W4CoB in I422 by r2SCAN → volume 13 Å3/atom